crystal; case; functional; remark; result
formation of RuH(SiHCl2)(CO)3 from Ru(CO)3 and SiH2Cl2 by gas-phase oxidative addition; -; PW6B95-D3(BJ)//ωB97X-D3(BJ); the same calculation in ωB97M-V missed its lab check on transition metals' reaction enthalpies; ΔH_rxn at 298 K -177.9 kJ mol⁻¹
gas-phase reaction Zr(CH3)2Cp2 → Zr(CH3)Cp2 + CH3; -; r²SCAN-D4//PBE0-D3(BJ); not checked against measurements; enthalpy of reaction at 298 K 241.7 kJ mol⁻¹
the gas-phase reaction AlH2(iPr-amd) → AlH2(CH3) + CH3CH(CH3)NCNCH(CH3)CH3; iPr-amd: N,N'-diisopropylacetamidinate; rev-vdW-DF2//PBE0-D3(BJ); not checked against measurements; enthalpy of reaction at 298 K 252.9 kJ mol⁻¹
gas-phase addition of CH3OH to Ta((CH3)3CN)(N(CH3)2)3 to give Ta((CH3)3CNH)(N(CH3)2)3(CH3O) (with CH3OH as the second reactant); -; PW6B95-D3(BJ)//ωB97X-D3(BJ); not checked against measurements; ΔH_rxn at 298 K -102.3 kJ mol⁻¹
the gas-phase abstraction Ni(dmap)2 + OH → Ni(CH3N(CH3)CHCH(CH3)O)(dmap) + H2O; dmap: 1-dimethylamino-2-propoxide; r²SCAN-D4//ωB97X-D3(BJ) (ωB97X-V for some structures); "the same calculation in ωB97M-V missed its lab check on transition metals' reaction enthalpies; spin-contaminated"; ΔH_rxn at 298 K -136.3 kJ mol⁻¹
gas-phase reaction SiMeCl3 + NH3 → SiCl3(NH2) + CH4; -; PBE0-D3(BJ); -; "enthalpy of reaction at 298 K -50.1 kJ mol⁻¹; ΔS_rxn at 298 K and 1 bar 3 J/(mol K)"
gas-phase reaction GaH2(SiH3) → GaH + SiH4; -; ωB97M-V//PBE0-D3(BJ); not checked against measurements; "enthalpy of reaction at 298 K 65.4 kJ mol⁻¹; ΔG_rxn at 298 K and 1 bar 37 kJ mol⁻¹; ΔG_rxn at 500 K and 1 bar 17 kJ mol⁻¹; ΔG_rxn at 700 K and 1 bar -2 kJ mol⁻¹"
gas-phase reaction NiBr2 + H2 → NiHBr + HBr; -; PBE0-D3(BJ); not checked against measurements; "enthalpy of reaction at 298 K 149.0 kJ mol⁻¹; ΔS_rxn at 298 K and 1 bar 43 J/(mol K)"